First-principles data

r2SCAN run on Li9MoTc7O32 [Cm] finished: magnetization M = 0.00 Bohr magnetons per atom
r2SCAN run on Ac4Cu3TeO12 [P-1] finished: E_f = -2.37 eV atom⁻¹
r2SCAN run on Li2Ni5CdSn2 [R3m, rhombohedral] finished: magnetization M = 0.00 Bohr magnetons per atom
r2SCAN run on Sc3Ti2Pt3C [P6_3/mcm, hexagonal] (remark: the magnetic order is undecided) finished: maximum local magnetic moment = 0.36 Bohr magnetons, magnetic polarization J = 0.08 T, unsigned degree of spin polarisation at EF = 9 %, energy gain of the FM state over the most stable alternative spin configuration = 2 meV per magnetic atom